First-principles data

| Crystal | Symmetry | System | Method | Remark | Calculated energy band gap [eV] | experiment |
|---|---|---|---|---|---|---|
| monoclinic Ag2InGaSeTe3 | Cm, no. 8 | Cm configuration, 67% heteroatomic pairs | HSE06 | - | 0.6 | - |
| TiFeGe | P63/mmc | - | SCAN+rVV10 | - | 0.0 | - |
| antifluorite K2ReCl6 | - | ε_[001] = +3%, uniaxial | LDA | not the ground state | 0.5 | - |
| orthorhombic CdHg2S2Se | Cmc21, no. 36 | external pressure of 4.5 GPa | HSE06 | - | 1.0 | - |
| tetragonal Ba2In7Sn | P-4m2, no. 115 | ε_[110] = -1.5%, uniaxial | PBEsol+D3(BJ) | - | 0.0 | - |
| cubic ordered In0.5Ga0.5Se | Fd-3m, no. 227 | - | HSE06 | - | 0.0 | - |
| trigonal NbSi2O6 | P-31m, no. 162 | ε_[0001] = +1.5%, uniaxial | r2SCAN | - | 0.0 | - |
| cubic CdO | Fm-3m, no. 225 | +2% biaxial strain parallel to (001) | revTPSS | - | 0.0 | unstrained CdO (Fm-3m): optical gap = 2.3 eV |
| monoclinic BaGe3Te4 | Pm, no. 6 | - | GW (G₀W₀@r2SCAN) | - | 1.0 | - |
| tetragonal Tl2CdPbS4 | I-42m, no. 121 | - | TM | - | 0.3 | - |
| tetragonal Zr3W2 | I4/mmm, no. 139 | [001] axis strained by +1.6%, remaining dimensions unchanged | HSE03 | - | 0.0 | - |
| orthorhombic Ir2Rh4Al3Cd3 | Pmmm, no. 47 | - | HSE03+SOC | - | 0.0 | - |
| monoclinic Sn3Ge3S2Te4 | Pm, no. 6 | - | LDA | doubtful: the gap is so narrow that the bands may be crossed or inverted | 0.1 | - |
| trigonal BaHfN2O8 | P-3m1, no. 164 | - | DD-RSH-CAM | - | 7.1 | - |
| monoclinic TaPt2Se3Te3 | Cm, no. 8 | - | HISS | - | 0.0 | - |
| orthorhombic Li3NbS2Se2 | Cmm2, no. 35 | -0.8% biaxial strain parallel to (100) | SCAN | - | 2.8 | - |
| tetragonal TiPt8 | I4/mmm, no. 139 | [110] axis strained by -3%, remaining dimensions unchanged | PBEsol | - | 0.0 | - |
| tetragonal CsNa2SbSe4 | I-42m, no. 121 | ε_[100] = +1.6%, uniaxial | DD-r2SCANH | - | 3.4 | - |
| tetragonal SrMg2Cd2 | I4/mmm, no. 139 | - | r2SCAN | - | 0.0 | - |
| rhombohedral CS2 | R-3c, no. 167 | - | HSE06+D3(BJ) | - | 3.8 | - |
| hexagonal Pd2Co3In3 | P-62m, no. 189 | - | rev-vdW-DF2 | - | 0.0 | - |
| orthorhombic FeCdIn5 | Ama2, no. 40 | - | r2SCAN | - | 0.0 | - |
| tetragonal Cr3PtN | P-4m2, no. 115 | - | HSE12 | - | 0.0 | - |
| rhombohedral Ti3VCrN5 | R3m, no. 160 | -1% biaxial strain parallel to (0001) | HSE06 | - | 0.0 | - |